Simulation summary

Ga3Co7 [C2/m] by r2SCAN => elastic shear modulus 89 GPa, modulus of elasticity 231 GPa
Ga2Fe3Mn3 [P-4m2] by r2SCAN => elastic shear modulus 42 GPa, modulus of elasticity 113 GPa